First-principles data

compound & symmetry & case & method & remark & result \\
\hline
monoclinic HfO2 & P21/c & interstitial Ag, charge +2, spin 1/2, about Ci symmetry, nucleus: Hf with 7 O at 2.03 to 2.25 Å and 1 Ag at 2.59 Å, 2.59 Å from the atom with the most spin, mean of 2 alike & PBEsol on HSE06 geometries & - & net spin within the atom's Voronoi cell -0.005 electrons \\
NaTaO$_{3}$ perovskite & - & film orientation (110), biaxial strain -2%, space group Pnma (No. 62) & LDA & not checked against measurements & strain energy relative to the unstrained cell 29.9 meV per formula unit; average in-plane normal stress (positive in tension) -4.9 GPa \\
wurtzite ZnO & P63mc & Mg on Zn's site next to Sn on Zn's site, charge +1, spin 1/2, about Cs symmetry, nucleus: Zn with 4 O at 1.94 to 2.04 Å, 3.31 Å from the atom with the most spin, mean of 2 alike & DD-PBE0 on HSE06 geometries & probably depends on the cell's size & ⁶⁷Zn quadrupolar coupling constant C$_{Q}$ 14.0 MHz; net spin within the atom's Voronoi cell 0.012 electrons \\
Dy$_2$O$_3$ & Ia-3, No. 206 & Ru dopant on a Dy site, Wyckoff 8a site, 6-fold coordinated by O, mean neighbour distance 2.28 Å & DD-RSH-CAM & a charge may not be stable & lowest stable net charge -3 e \\
4H-SiC & No. 186 & Mo$_{Si}$, 4H polytype, charge 0, spin 1, on the quasi-cubic site of Si, about C3v symmetry, nucleus: Mo with 4 C at 2.02 to 2.07 Å, part of the defect and with the most spin & HSE & transition-metal guests' couplings missed their lab check; the orbital term is left out, and may be large & ⁹⁵Mo Fermi contact coupling 57.4 MHz; anisotropic ⁹⁵Mo hyperfine constant b (A∥ = a + 2b) -3.80 MHz \\
amorphous indium-gallium oxide (2:1 In:Ga) & - & O atom (bonded to 3 In and 1 Ga; 3.82 Å from the defect) at an O vacancy holding two H (charge +2; as one H on metal and a hydroxyl; the missing O was bonded to 1 In and 2 Ga; nearest metals Ga at 2.0 Å, Ga at 2.1 Å, In at 2.4 Å, In at 3.0 Å and Ga at 3.7 Å) & LAK on r²SCAN geometries & such values missed their lab check; a learned potential made the glass & ¹⁷O quadrupolar coupling constant C_Q -3.55 MHz \\
SiHCl$_{3}$* dissociation to SiCl$_{3}$* and H* on CH$_{3}$CH(CH$_{3}$)O-precovered (4.4 nm⁻²), Si-terminated C54-TiSi$_{2}$(111) & - & cell cross-section 1.36 nm^2 & RPBE//rev-vdW-DF2 & the layer has a lower arrangement that the search missed; the barrier may be too high, as the path starts above the reactants' lowest state; the surface itself rearranges; counts from the reactant's rearranged layer; the top may be too high, as its layer is in a higher form than the reactant's; the search may have missed a lower arrangement of the layer; the barrier may be too low, as DFT didn't follow the whole path & transition-state level on the energy profile, with the gas-phase reactant as zero 2.43 eV \\
orthorhombic zirconium silicide (ZrSi$_{2}$) & No. 63 & vacancy-mediated Li diffusion, replacing Si, paired with a vacancy on the Si sublattice, axis lengths c < a < b & PBEsol on r²SCAN geometries & the same calculation in r2SCAN missed its lab check & E$_{a}$ for diffusion at constant c$_{v}$ 1.33 eV \\
beta-Ga$_{2}$O$_{3}$ & - & Ti$_{Ga}$–H$_{i}$ pair, 6-fold O-coordinated Ga site, mean distance 2.00 Å, total magnetic moment 0 μB for q = +2 and 1 μB for q = +1, metastable configuration for q = +1 & r²SCAN & the pair isn't bound at some charges; from an extrapolated curve; such barriers missed their lab check, and real ones can be far lower & classical barrier to electron trapping by the defect in charge state +2, from configuration-coordinate curves 0.06 eV; nonradiative electron capture barrier in the Marcus approximation, charge state +2 before capture 0.07 eV \\
amorphous In-Ga-Zn-O (In:Ga:Zn = 3:1:1) & - & O atom (bonded to 3 In; 3.20 Å from the defect) at interstitial H (charge +1; as a hydroxyl; nearest metals Ga at 2.4 Å, In at 2.6 Å, Ga at 2.6 Å, In at 2.9 Å and In at 2.9 Å) & r²SCAN & such values missed their lab check; a learned potential made the glass & ¹⁷O quadrupolar coupling constant C_Q 4.69 MHz; η (EFG) 0.41 \\
amorphous In-Ga-Zn-O (In:Ga:Zn = 1:4:1) & - & O atom (bonded to 1 In and 2 Ga at 1.79 to 2.19 Å), undefected host, quenched structure no. 4 & HSE06 on r²SCAN geometries & such values missed their lab check; a learned potential made the glass; the sign means little, as η is near 1 & ¹⁷O quadrupolar coupling constant C_Q 3.92 MHz \\
(001) facet of monoclinic ZrO$_{2}$ hydroxylated to 7.5 bridging OH sites per nm² & - & band of the antisymmetric deformation of CH3 bonded to Si (6 modes per cell) at the reacting site after the step O-H* + SiMe3(NMe2) → O-SiMe3* + HNMe2, supercell cross-section 1.1 nm² & rev-vdW-DF2 & not checked against measurements; the product may have lower forms & IR intensity per cell with the field normal to the surface 6.9 km/mol \\
SiH3SiH2SiH2 adsorbed on Ni-terminated δ-Ni2Si(100) (axes b < a < c) precovered with 5.7 CO per nm² & - & 1.05 nm² cell & RPBE//rev-vdW-DF2 & the same calculation in rev-vdW-DF2 missed its lab check on clean surfaces; the layer rearranges into a higher form than its reference, and a lower one may exist; an adsorbate has partly split & adsorption energy penalty vs. the clean surface (positive = weaker binding) 2.36 eV \\
amorphous SiBCN with 8% H (modelled as Si28B24N54C8H10) & - & reaction B-C + HBr → B-Br + H-C of one molecule with one B-C bond, lowest found in a search over such bonds & PBE0-D3(BJ) on r²SCAN+rVV10 geometries & the same calculation in r2SCAN+rVV10 missed its lab check on reaction energies; the glass is a bond-switching model; this glass's gap and easiest reactions may be those of defects & reaction energy relative to the gas-phase molecule and the pristine glass (negative = exothermic) -1.64 eV \\
otherwise adsorbate-free AlN(10$\bar{1}$0) & - & reaction Zn(C2H5)2(g) + NH2* → NH(ZnC2H5)* + C2H6(g) (exchange with a surface group; the two bonds swap partners) at a surface Al atom, H on an adjacent N atom, 1.23 nm² surface cell & transition-state theory on rev-vdW-DF2//r²SCAN+rVV10 & not checked against measurements; a barrierless path may exist; a higher saddle may lie on the way; a lower path may exist; the products lie above the transition state; the saddle covers only a later part of the step & base-10 logarithm of the forward reaction rate (s⁻¹ per vacant site) for the gaseous reactant at 1 Torr and 1350 °C 4.2; base-10 logarithm of the forward reaction rate (s⁻¹ per vacant site) for the gaseous reactant at 1 Torr and 1600 °C 3.6; decimal logarithm of the barrier-crossing rate constant in s⁻¹ from the initial state at 1100 °C 9.6; decimal logarithm of the barrier-crossing rate constant in s⁻¹ from the initial state at 1350 °C 10.1; decimal logarithm of the barrier-crossing rate constant in s⁻¹ from the initial state at 1600 °C 10.5 \\
Si diffusion along the Σ5 (001) twist grain boundary in bcc W & - & - & r²SCAN & this method missed its lab check & relative energy of substitutional Si, referenced to the most stable Si state there 0.00 eV; energy of interstitial or interstitialcy Si above the most favourable Si configuration there 0.67 eV \\
amorphous gallium-zinc oxide (1:1 Ga:Zn) & - & O atom (of a hydroxyl; neighbours Ga at 1.98 Å (which has 5 O), Zn at 1.98 Å (4 O), Zn at 2.00 Å (4 O); H at 1.019 Å; 1.02 Å from the defect) at interstitial H (charge +1; as a hydroxyl; nearest metals Zn at 2.3 Å, Ga at 2.3 Å, Zn at 2.4 Å, Ga at 2.6 Å and Ga at 2.6 Å), 1 eV broadening applied, energy calibrant: measured ZnO peak & r²SCAN with half a core hole & not checked against measurements; a learned potential made the glass & O K-edge XAS peak cross-section (1st of 3 peaks) 1.30 Mb; absolute height of the 2nd of 3 peaks in the oxygen K-edge absorption spectrum 1.27 Mb; σ$_{abs}$ at the 3rd of 3 O K-edge peaks 0.57 Mb \\
amorphous In-Zn oxide (In:Zn = 2:1) & - & O atom (bonded to 1 In and 2 Zn; to 1 In and 3 Zn without the defect; 3.58 Å from the defect) at interstitial H (charge +1; as a hydroxyl; nearest metals In at 2.6 Å, In at 2.7 Å, In at 3.0 Å, In at 3.1 Å and In at 3.1 Å) & r²SCAN & not checked against measurements; a learned potential made the glass; includes a lasting rearrangement of the glass; without the cell's charged background, about 0.2 eV higher per unit of positive charge; with the core hole its sign may differ & initial-state O 1s core-level binding energy shift relative to the O average in the defect-free film 0.08 eV; initial-state O 1s core-level binding energy shift relative to the same atom in the defect-free structure -0.09 eV \\
SiH$_{3}$N(CH$_{3}$)$_{2}$(ads) → N(CH$_{3}$)$_{2}$(ads) + SiH$_{3}$(ads) on Mo$_{3}$Si(110) (Si termination, Cl precoverage 8.9 nm⁻²) & - & cell cross-section 1.35 nm^2 & r²SCAN+rVV10//rev-vdW-DF2 & the same calculation in rev-vdW-DF2 missed its lab check on clean surfaces' barriers; the surface itself rearranges; the layer rearranges into a higher form than its reference, and a lower one may exist; it binds differently on the clean surface & ΔE$_{a}$,app (covered − clean), with gas-phase reference states 3.51 eV \\
diamond-cubic Ge & No. 227 & P$_{Ge}$–S$_{Ge}$ pair, defect charge +1, lattice constants taken from experiment & r²SCAN & such values missed their lab check; one k-point can split like atoms by about 0.3 eV & Ge 2p initial-state CLS (binding-energy scale, perfect-crystal reference) of one atom at a distance of 3.0 Å from the defect centre 0.80 eV; Ge 2p binding-energy shift from the defect-free crystal in the initial-state approximation (average of 2 atoms 3.1 Å from the defect center) 0.81 eV; Ge 2p binding-energy shift from the defect-free crystal in the initial-state approximation (average of 3 atoms 3.2 Å from the defect center) 0.30 eV; Ge 2p binding-energy shift from the defect-free crystal in the initial-state approximation (average of 4 atoms 4.1 Å from the defect center) 0.31 eV; Ge 2p binding-energy shift from the defect-free crystal in the initial-state approximation (average of 5 atoms 4.2 Å from the defect center) 0.23 eV; Ge 2p binding-energy shift from the defect-free crystal in the initial-state approximation (average of 3 atoms 5.0 Å from the defect center) 0.15 eV \\
transition state in the aqueous cleavage of the Si-H bond of SiH(GeH3)2-H (a cluster model of SiGe) by acid hydrolysis with H3O⁺ & - & 3 further explicit waters, etchant at 1 mol/L, direct path with no adduct; at this point: Si-O forms, Si-H breaks and 3 H transfers & ωB97M-V/SMD//B3LYP-D4 & - & WBI of the Si–H bond to the leaving group 0.39; IAO charge on the central Si atom 0.51 e; IAO atomic charge on the departing H atom -0.19 e; forming-bond Si–O Wiberg index 0.33 \\
IrSi & Pnma & interstitial F, another low site, F next to 1 Si, 1.07 Å from the nearest ideal Si site & r²SCAN & - & shortest F-Si interatomic distance 1.68 Å \\
rhombohedral LaAlO3 & R-3c & Ca on La's site next to interstitial H, in its lowest form at each charge & HSEsol & rough, as the host's stress is far from linear; the pair may not be bound; not checked against measurements & algebraically smallest eigenvalue of P$_{ij}$, the elastic dipole tensor, in the -2 charge state with E$_{F}$ at the valence-band edge (positive if the crystal expands) -4.9 eV; median eigenvalue of P$_{ij}$ for q = -2 and E$_{F}$ = E$_{v}$ (positive = lattice expansion) 10.8 eV; maximum principal elastic dipole, charge -2, E$_{F}$ − E$_{VBM}$ = 0 (positive for expansion) 13.3 eV \\
(110) surface of silicon with one H atop every top-layer Si atom & - & etch step (*Si)(*SiH)SiCl2 + Cl(g) → (*SiH)SiCl3 + *Si• (Cl• breaking the Si-Si back bond; once the site has reacted with 1 HCl), 1.25 nm^2 surface supercell & rev-vdW-DF2//r²SCAN+rVV10 & not checked against measurements; other bonds change too; without the halogen atom's spin-orbit coupling & E(product) − E(separated reactants) -3.08 eV \\
PbTe & Fm-3m & cleavage on the (111) plane, with a stepped cut in a cell of 4.62 × 8.00 Å & PBEsol on rescaled r²SCAN geometries & not checked against measurements; may be of another magnetic state; may depend on the slab's thickness & work of cleavage into two relaxed surfaces with the energetically most favourable structure found at the r2SCAN level 0.782 J/m2 \\
reaction (CH3)2NNH2* → N(CH3)2* + NH2* on Ir(111) precovered with 1.9 hfac per nm² & - & 1.61 nm² cell, hfac: hexafluoroacetylacetonate & r²SCAN+rVV10//rev-vdW-DF2 & the same calculation in rev-vdW-DF2 missed its lab check on clean surfaces' barriers; the clean surface's cell may differ in width & ΔE$_{a}$,app (covered − clean), with gas-phase reference states -0.25 eV \\
wet-chemical oxidation of the Ge-Ge bond in a GeH$_{2}$(GeH$_{3}$)-GeH$_{3}$ cluster representing germanium by aqueous HO$_{2}$⁻ & - & cluster-continuum, 1 added explicit waters, etchant at 1 M, single-step oxidative path & LC-ωPBE-D3(BJ)/SMD//B3LYP-D4 & this method missed its lab check; with so few waters the separated reactants lie too high, so the etchant seems too reactive & ΔG(separated reactants → reactant complex) at 25 °C 27.6 kJ mol⁻¹; ΔG‡ relative to separated reactants for 2 Ge-O bonds forming, Ge-Ge bond breaking and O-O bond breaking, 25 °C 140.8 kJ mol⁻¹; G$_{rel}$ of the product complex (25 °C, reference: infinitely separated reactants) -316.3 kJ mol⁻¹ \\
glassy WO$_{3}$ & - & reaction W-O + H2O → W-OH + H-O of one molecule with one W-O bond, for one representative 1.94 Å W–O bond, attacked W coordinated by 6 O, leaving O by 2 W, W–O–W angle 121° & transition-state theory on r²SCAN+rVV10 & not checked against measurements; a learned potential made the glass; other bonds change too; its cells are open ones, with large voids; the highest of 2 saddles; includes the molecule's move from another atom, where it may react more easily; rough, as the saddle's unstable mode wasn't resolved; a higher saddle may lie on the way; no tunnelling or back reaction & log10 of the attempt frequency in s⁻¹ at 25 °C, including the zero-point energy factor 12.1; log10 of the attempt frequency in s⁻¹ at 400 °C, including the zero-point energy factor 11.9; log10 of the attempt frequency in s⁻¹ at 900 °C, including the zero-point energy factor 11.8 \\
the reaction Mo(NH2)(PF3)* → Mo(NH2)* + PF3* on Mo/N-terminated β-Mo2N(001) & - & - & RPBE//rev-vdW-DF2 & further bonds break past the saddle & intrinsic activation energy of the surface step, from the adsorbed reactant 0.57 eV \\
missing In atom near the interface of an Al$_{2}$O$_{3}$ film on In$_{0.5}$Ga$_{0.5}$As(110) & - & 2.6 Å from interface 2 on the In$_{0.5}$Ga$_{0.5}$As side, lower In$_{0.5}$Ga$_{0.5}$As (110) abutting Al$_{2}$O$_{3}$, 4×As coordination & HSE & one site in one model; the defect moves or rebonds away from this site & net spin moment, q = -1 0.00 μB; minimum arsenic–arsenic separation across the vacancy in the -1 charge state 3.42 Å \\
β-Si$_{3}$N$_{4}$ & No. 176 & Si$_{N}$–H$_{i}$ pair, 3-fold Si-coordinated N site, mean distance 1.73 Å, total magnetic moment 0 μB for q = +2 and 1 μB for q = +1, metastable configuration for q = +1 & HSE & one charge is never the lowest (negative U); the pair isn't bound at some charges & E(2+/1+) - E$_{VBM}$ 2.97 eV; E$_{CBM}$ - E(2+/1+) 2.80 eV \\
bilayer of α-In2Se3-type In2Te3 (fourfold side down) sliding from AbBcA BcCaB to AbBcA CaAbC stacking & - & stacking notation starts at the bottom, capitals mark anions & rev-vdW-DF2 & not checked against measurements; rough, as the gap is nearly or fully closed; a layer's own planes slip at some shifts, so it may keep its form only by symmetry; sensitive to the choice of valence shells; a change to the β form may be easier than sliding & sliding barrier (out of AbBcA BcCaB stacking) 42.39 meV per unit cell; sliding barrier per area (out of AbBcA BcCaB stacking) 2.590 meV/Å²; sliding barrier (out of AbBcA CaAbC stacking) 19.30 meV per unit cell \\